According to rev-vdW-DF2, monoclinic PtHfMo2Se8 in P2/m, No. 10 (under an applied pressure of 2 GPa) has a near-Fermi-level density of states (DOS, window half-width ≈ 0.4 eV) of 0.630 states/eV per atom.
According to GAM, Ca2Bi2S7 in Imma (remark: doubtful) has a near-Fermi-level density of states (DOS, window half-width ≈ 0.4 eV) of 0.267 states/eV per atom.
According to PBEsol, rhombohedral Ni3Co6WTi2 in R3m, No. 160 has a near-Fermi-level density of states (DOS, window half-width ≈ 0.4 eV) of 0.977 states/eV per atom, a G_VRH of 127.1 GPa, a Hill Young's modulus E_H of 326.7 GPa, a single-crystal elastic constant C11 of 434.8 GPa, a single-crystal elastic constant C12 of 174.6 GPa and a single-crystal elastic constant C13 of 146.2 GPa.
According to r²SCAN, orthorhombic Ni5Co4Cu3 in Pmm2, No. 25 has a near-Fermi-level density of states (DOS, window half-width ≈ 0.4 eV) of 0.924 states/eV per atom, a spin polarisation in the vicinity of the Fermi level of -68.68 % and a maximum local spin moment of 2.010 μB.
According to LAK, orthorhombic FeTaP in Pnma, No. 62 has a near-Fermi-level density of states (DOS, window half-width ≈ 0.4 eV) of 0.326 states/eV per atom.
According to SOGGA, monoclinic Pt3Pd5W4 in C2, No. 5 has a near-Fermi-level density of states (DOS, window half-width ≈ 0.4 eV) of 0.523 states/eV per atom.
According to r²SCAN, trigonal Ge8SiC7 in P3m1, No. 156 has a near-Fermi-level density of states (DOS, window half-width ≈ 0.4 eV) of 0.227 states/eV per atom.
According to HSE06, cubic AlCuIrZr in F-43m, No. 216 has a near-Fermi-level density of states (DOS, window half-width ≈ 0.4 eV) of 0.511 states/eV per atom.
At the vdW-DF2 level, orthorhombic CuMoNbTi in Pmmm, No. 47 (under biaxial strain of +1% in the (001) plane) shows a near-Fermi-level density of states (DOS, window half-width ≈ 0.4 eV) of 0.974 states/eV per atom, an energy difference ΔE with respect to the unstrained lattice of 1.941 meV atom⁻¹ and a mean biaxial stress (tension positive) of 1.976 GPa.
According to PBEsol, Cu2NBr in P-6m2 (on the lattice of Cu2NI) has a near-Fermi-level density of states (DOS, window half-width ≈ 0.4 eV) of 0.442 states/eV per atom.
At the GAM level, orthorhombic In2PdNi in Pmm2, No. 25 (under biaxial strain of -0.5% in the (001) plane) shows a near-Fermi-level density of states (DOS, window half-width ≈ 0.4 eV) of 0.435 states/eV per atom, an energy difference ΔE with respect to the unstrained lattice of 0.684 meV atom⁻¹ and a mean biaxial stress (tension positive) of -1.092 GPa.
At the HSE06 level, orthorhombic InZr6Hf in Amm2, No. 38 shows a near-Fermi-level density of states (DOS, window half-width ≈ 0.4 eV) of 0.933 states/eV per atom.
According to LDA, tetragonal BiCoRh2 in I4/mmm, No. 139 (120° spiral spin structure) has a near-Fermi-level density of states (DOS, window half-width ≈ 0.4 eV) of 1.118 states/eV per atom, a maximum local spin moment of 1.480 μB and an E − E(parallel-spin start) of 64.18 meV per Co atom.
At the BEEF-vdW level, monoclinic Pb2Y5O12 in C2/m, No. 12 shows a near-Fermi-level density of states (DOS, window half-width ≈ 0.4 eV) of 0.830 states/eV per atom.
According to PBEsol, orthorhombic AuCu2Ag5 in Amm2, No. 38 has a near-Fermi-level density of states (DOS, window half-width ≈ 0.4 eV) of 0.274 states/eV per atom and a relative energy vs. Pmm2 ordering of 20.08 meV atom⁻¹.
According to vdW-DF3-opt1, orthorhombic Sn5In7 in Pmm2, No. 25 (remark: doubtful) has a near-Fermi-level density of states (DOS, window half-width ≈ 0.4 eV) of 0.447 states/eV per atom.
According to r2SCAN+rVV10, trigonal VSn3Se3Te5 in P3m1, No. 156 has a near-Fermi-level density of states (DOS, window half-width ≈ 0.4 eV) of 0.532 states/eV per atom, a spin polarisation in the vicinity of the Fermi level of 19.42 % and a maximum local spin moment of 2.002 μB.
At the PBEsol+U level, cubic Al4CuZnO8 in F-43m, No. 216 shows a near-Fermi-level density of states (DOS, window half-width ≈ 0.4 eV) of 0.208 states/eV per atom, a spin polarisation in the vicinity of the Fermi level of -95.23 % and a maximum local spin moment of 0.546 μB.
According to PBEsol, orthorhombic Bi3Sn2Au6Sb in Amm2, No. 38 (uniaxially strained by +1.6% along [001]) has a near-Fermi-level density of states (DOS, window half-width ≈ 0.4 eV) of 0.431 states/eV per atom, an energy difference ΔE with respect to the unstrained lattice of 2.670 meV atom⁻¹ and a stress along the uniaxial loading direction (positive for tension) of 2.081 GPa.
According to TASK, trigonal NiCd5O6 in P31m, No. 157 has a near-Fermi-level density of states (DOS, window half-width ≈ 0.4 eV) of 0.212 states/eV per atom, a spin polarisation in the vicinity of the Fermi level of -86.79 % and a maximum local spin moment of 1.744 μB.
At the r²SCAN level, tetragonal Pd8Fe in I4/mmm, No. 139 (magnetic ordering: ferromagnetic) shows a near-Fermi-level density of states (DOS, window half-width ≈ 0.4 eV) of 0.857 states/eV per atom, a spin polarisation in the vicinity of the Fermi level of -34.45 % and a maximum local spin moment of 3.544 μB.
At the HSE06 level, orthorhombic Pt5Si3 in Pbam, No. 55 shows a near-Fermi-level density of states (DOS, window half-width ≈ 0.4 eV) of 0.218 states/eV per atom.
According to PBEsol, orthorhombic VTi3O8 in C222, No. 21 (under biaxial strain of -0.75% in the (100) plane) has a near-Fermi-level density of states (DOS, window half-width ≈ 0.4 eV) of 0.323 states/eV per atom, a spin polarisation in the vicinity of the Fermi level of 79.53 %, a maximum local spin moment of 0.833 μB, an energy difference ΔE with respect to the unstrained lattice of 0.959 meV atom⁻¹ and a mean biaxial stress (tension positive) of -1.567 GPa.
According to LDA, Nb2W2S7Se in P3m1 has a near-Fermi-level density of states (DOS, window half-width ≈ 0.4 eV) of 0.379 states/eV per atom.